Calculated properties

- MoB on 3C-SiC(001): r2SCAN areal energy density of the interface 1.36 J/m²
- HfGe$_2$/3C-SiC(001) interface: r2SCAN areal energy density of the interface 1.94 J/m²
- Ni$_2$Ga$_3$/6H-SiC(0001) interface: r2SCAN areal energy density of the interface 2.10 J/m²
- WIr/ZnS(110) interface: r2SCAN areal energy density of the interface 1.82 J/m²
- YAs on 4H-SiC(000-1): r2SCAN areal energy density of the interface 2.30 J/m²
- Mo2B on ZnO(0001): r2SCAN areal energy density of the interface 1.33 J/m²
- ScH2 on β-Ga2O3(001): r2SCAN areal energy density of the interface -3.08 J/m²
- Pt$_3$Si/O-terminated diamond(110) interface: r2SCAN areal energy density of the interface 0.66 J/m²
- ScNi2Ga on β-Ga2O3(100): r2SCAN areal energy density of the interface -3.38 J/m²
- AgZn/6H-SiC(0001) interface: r2SCAN areal energy density of the interface 1.84 J/m²
- Y/diamond(111) interface: r2SCAN areal energy density of the interface 1.86 J/m²
- HfMo2 on GaP(001): r2SCAN areal energy density of the interface 0.21 J/m²
- YNi3 on Ge(111): r2SCAN areal energy density of the interface -0.69 J/m²
- AuZn/GaAs(001) interface: r2SCAN areal energy density of the interface 0.79 J/m²
- HfSi/Si(001) interface, with segregated Mg: r2SCAN areal energy density of the interface 1.73 J/m²
- Re/CdS(10$\bar{1}$0) interface: r2SCAN areal energy density of the interface 1.26 J/m²
- Ti$_3$Pt$_5$/GaSb(001) interface: r2SCAN areal energy density of the interface 0.80 J/m²
- RuGa on AlGaSb2(110): r2SCAN areal energy density of the interface 0.60 J/m²
- Ag/Ga$_2$AsP(001) interface: r2SCAN areal energy density of the interface 0.95 J/m²
- Rh/O-terminated diamond(001) interface: r2SCAN areal energy density of the interface 0.99 J/m²
- Mg2Y on Ge(110): r2SCAN areal energy density of the interface -1.17 J/m²
- Au$_3$Cu/InGaAs$_2$(110) interface: r2SCAN areal energy density of the interface 0.57 J/m²
- ZrRu/AlAs(001) interface: r2SCAN areal energy density of the interface 1.02 J/m²
- IrSn/4H-SiC(0001) interface: r2SCAN areal energy density of the interface 1.29 J/m²
- Pt$_2$Te$_3$/O-terminated diamond(110) interface: r2SCAN areal energy density of the interface 2.26 J/m²
- Mg$_2$Cu/GaN(0001) interface: r2SCAN areal energy density of the interface 1.13 J/m²
- ZrPt$_3$/GaAs(001) interface: r2SCAN areal energy density of the interface 0.60 J/m²
- WP$_2$/ZnO(0001) interface: r2SCAN areal energy density of the interface 1.58 J/m²
- CuS$_2$/SiGe(001) interface: r2SCAN areal energy density of the interface -0.10 J/m²
- Ta$_2$C/CdSe(0001) interface: r2SCAN areal energy density of the interface 0.64 J/m²
- TiGa$_3$/Si(110) interface: r2SCAN areal energy density of the interface 1.06 J/m²
- HfC/GaAs(001) interface: r2SCAN areal energy density of the interface 0.82 J/m²